Task: estimate the DFT (LDA) result for a Sb-for-Ta substitution in tetragonal WTaN [#129] (substituted fraction x = 1/8).
Answer: electronic density of states near the Fermi level (within about 0.4 eV) 0.275 states/eV per atom

Task: estimate the DFT-r2SCAN result for a neutral Al vacancy in Co3AlSi5 [P-1] (36-atom cell, from the pure elements).
Answer: formation enthalpy 2.02 eV

Q: What does DFT-r2SCAN give for a (010)-oriented orthorhombic SrI2 surface [#61] (22.7 Å thin film)?
A: The electron affinity is 2.52 eV.

Task: estimate the r²SCAN+SOC result for rhombohedral GaB4P5 [#160].
Answer: electronic density of states near the Fermi level (within about 0.4 eV) 0.069 states/eV per atom